r2SCAN+rVV10 on rescaled rev-vdW-DF2 geometries gives a single cobalt solute atom on a substitutional site 2.1 Å below the (0001) surface of ruthenium (remark: the same calculation in rev-vdW-DF2 missed its lab check on pure metals; its moment differs between functionals, so its structure may too; reference state: a lower magnetic state may have been missed) an energy of segregation from the corresponding site 4.2 Å deep to this site (negative if favorable) of -0.16 eV.